## AgBiTe3 in R-3m, rhombohedral
r2SCAN+D4 results
net moment: 0.00 μB/atom